DFT results

When Ba3Nb2O7 [#65] is calculated with r2SCAN+rVV10, the volume-normalized absorption cross section of a small nanosphere in water (400–700 nm) is 7.9 μm²/μm³ and the volume-normalized absorption cross section of a small nanosphere in water (700–1350 nm) is 36 μm²/μm³.
We ran r²SCAN on ScPd5Ge [#123] and found that its elastic tensor component C11 is 226 GPa, its elastic tensor component C12 is 137 GPa, its elastic tensor component C13 is 122 GPa, its elastic tensor component C33 is 233 GPa, its elastic tensor component C44 is 72.4 GPa and its elastic tensor component C66 is 91.1 GPa.
When Ba2BiSb2 [#127] is calculated with r2SCAN+rVV10, the mean Bader charge on barium atoms is 1.25 e, the mean Bader charge on bismuth atoms is -0.52 e and the mean Bader charge on antimony atoms is -0.99 e.
When La3Pt4Al2 [#12] is calculated with r²SCAN, the plasma frequency ωp is 3.42 eV, the root-mean-square Fermi velocity is 3.68 ×10⁵ m/s, the ρλ is 17.2 ×10⁻¹⁶ Ω m², the minimum plasma frequency is 2.87 eV, the largest principal value of ωp is 3.99 eV and the ρ × λ (best axis) is 13.4 ×10⁻¹⁶ Ω m².
When Mg16GaAl12 [#8] is calculated with r²SCAN, the Ga 4s partial density of states at the Fermi level per eV per Ga atom is 0.15, the Ga 4p partial density of states at the Fermi level per eV per Ga atom is 0.40 and the Al 3p partial density of states at the Fermi level per eV per Al atom is 0.31.
We ran r²SCAN on Sc2Hf2O7 [#12] and found that its mean Bader charge on scandium atoms is 2.14 e, its mean Bader charge on hafnium atoms is 2.63 e and its mean Bader charge on oxygen atoms is -1.36 e.
We ran r2SCAN+U on Mg3Ni3PtO8 [#166] and found that its largest sphere-integrated spin magnetic moment is 1.71 μ_B.
When ScNi2P2 [I4/mmm] is calculated with r²SCAN, the first-neighbor distance r(P–P) is 2.20 angstrom, the Ni–P nearest-neighbor distance is 2.22 angstrom and the Sc–P nearest-neighbor distance is 2.86 angstrom.
We ran HSE on SmYO2(O2) [#8] (remark: 4f levels left out) and found that its calculated band gap is 5.54 eV.
We ran r²SCAN on ScZn8 [I4/mmm] and found that its volume-normalized absorption cross section of a small nanosphere in water (400–700 nm) is 9.8 μm²/μm³ and its volume-normalized absorption cross section of a small nanosphere in water (700–1350 nm) is 2.3 μm²/μm³.
We ran r2SCAN+rVV10 on Tl2CuVS4 [#70] and found that its electric field gradient (EFG) Vzz at thallium nuclei is 3.04 ×10²¹ V/m², its asymmetry parameter of the electric field gradient at Tl is 0.78, its electric field gradient (EFG) Vzz at copper nuclei is -1.49 ×10²¹ V/m², its asymmetry parameter of the electric field gradient at Cu is 0.74, its abs(CQ) for Cu is 7.94 MHz and its frequency of the uppermost Cu NQR line is 4.32 MHz.
When RbAcGeO4 [#11] is calculated with r²SCAN, the Ge 4s orbital occupancy per atom is 0.5, the Ge 4s-band center vs. VBM (occupied states) is -5.82 eV, the Ge 4p orbital occupancy per atom is 1.0, the Ge 4p-band center vs. VBM (occupied states) is -3.04 eV, the O 2p orbital occupancy per atom is 5.0 and the O 2p-band center vs. VBM (occupied states) is -1.41 eV.
When Ba2Pd6ZnBi [#12] is calculated with r²SCAN, the DOS at EF is 0.43 per eV per atom.
We ran r2SCAN+U on K2InCrF6 [Pmmn] and found that its heat of formation is -2.82 eV atom⁻¹.
When C11H17FN8O3 [#2] is calculated with r2SCAN+rVV10, the electric field gradient (EFG) Vzz at fluorine nuclei is 28.6 ×10²¹ V/m² and the asymmetry parameter of the electric field gradient at F is 0.05.
We ran HSE on K2CuMnBr6 [#87] and found that its calculated direct band gap is 1.34 eV.
When Ba2RhZn6 [#164] is calculated with r²SCAN, the plasma frequency ωp is 4.15 eV, the root-mean-square Fermi velocity is 5.78 ×10⁵ m/s, the ρλ is 17.3 ×10⁻¹⁶ Ω m², the minimum plasma frequency is 3.91 eV, the largest principal value of ωp is 4.60 eV and the ρ × λ (best axis) is 14.2 ×10⁻¹⁶ Ω m².
When PdCu4Al2 [I4/mmm] is calculated with r²SCAN, the DOS at EF is 0.29 per eV per atom.
We ran r²SCAN on TaPt8 [#139] and found that its mean Ta Bader volume is 11.2 Å³ and its mean Pt Bader volume is 15.9 Å³.
We ran r2SCAN+rVV10 on C9H16DyNaO9 [P-1] and found that its elastic tensor component C24 is 0.5 GPa, its elastic tensor component C25 is 1.8 GPa, its elastic tensor component C26 is 2.4 GPa, its elastic tensor component C34 is 0.7 GPa, its elastic tensor component C35 is 5.7 GPa and its elastic tensor component C36 is -2.7 GPa.
We ran HSE on AuCrSe2 [#166] and found that its calculated direct band gap is 2.06 eV and its calculated fundamental gap including spin–orbit effects is 1.00 eV.
We ran r²SCAN on Rb2AgAlH6 [I4/mmm] and found that its hole effective mass in the ab plane is 0.42 m_0 and its hole effective mass along the c axis is 0.71 m_0.
We ran r²SCAN on MnRhSi [#189] and found that its Mn 3d orbital occupancy per atom is 5.6, its occupied Mn 3d band centre relative to EF is -3.12 eV, its Rh 4d orbital occupancy per atom is 8.4, its occupied Rh 4d band centre relative to EF is -3.32 eV, its Si 3p orbital occupancy per atom is 3.1 and its occupied Si 3p band centre relative to EF is -4.18 eV.
When Sr6Ni5O15 [#155] is calculated with r2SCAN+U, the bulk modulus B is 117 GPa.